Simulation summary

1. MoSi2P2Te2 (P-6m2): r2SCAN+rVV10 with independent particles and HSE06's gap, at long wavelengths long-wave birefringence by independent particles 0.490, long-wave refractive index by independent particles 3.47